DFT results

## platinum dialuminide [P3̄m1]
EAM (force field) results
remark: doubtful: it relaxed to a cell whose proportions differ from the given one's by over 8%
lowest zone-centre optic mode frequency (negative when imaginary): 97.23 cm^-1

## HfSSe, sheet, +0.75% biaxial strain in its plane
LDA results
lowest zone-centre optic mode frequency (negative when imaginary): 108.8 cm^-1

## zirconium titanate [Cmmm], strained +3% in shear between [100] and [010]
rigid-ion Morse (force field) results
lowest zone-centre optic mode frequency (negative when imaginary): 180.3 cm^-1

## YAg₂ [Fd3̄m]
LDA results
lowest zone-centre optic mode frequency (negative when imaginary): 57.43 cm^-1

## AlNbWC [P3̄m1]
PET-OMat-S (machine-learned potential) results
lowest zone-centre optic mode frequency (negative when imaginary): 66.74 cm^-1

## RuCoSi₂ [P4/mmm]
PET-OMat-S (machine-learned potential) results
lowest zone-centre optic mode frequency (negative when imaginary): 120.2 cm^-1

## HfTiCN [P4/mmm], +1.6% strain along the [001] axis, no transverse cell relaxation
PBEsol results
lowest zone-centre optic mode frequency (negative when imaginary): 218.2 cm^-1

## B2 cesium hydride, strained +1.5% in shear between [110] and [001]
PBE results
lowest zone-centre optic mode frequency (negative when imaginary): 268.5 cm^-1
direction-averaged optical dielectric constant: 3.567